Calculated properties

According to r2SCAN, W at the Σ7 (21-30)[0001] symmetric tilt grain boundary in hcp Ru (substituting for Ru 2.3 Å from the boundary plane, one solute atom per 0.61 nm²) (remark: this method missed its lab check) has an impurity segregation energy with respect to the substitutional position in bulk Ru (negative = attractive) of -0.25 eV.